We ran r²SCAN+D3(BJ) on LiP2VS6 (P2/c, #13) (remark: not the ground state) and found that its avg. NN distance at the Li site (6 neighbors) is 2.640 angstrom.